Formula; Symmetry; Case; Method; Work function Φ [eV]
Ti2AlO5; Cmcm, orthorhombic; (110) face; DFT-r2SCAN; 3.65
ZrLiGe; P4/nmm, tetragonal; (001) face; DFT-r2SCAN; 1.99
CuPd2La; Pnma, orthorhombic; (100) face; DFT-r2SCAN; 2.52
Cu2Ni; P-3m1, trigonal; (01-11) face; DFT-r2SCAN; 4.89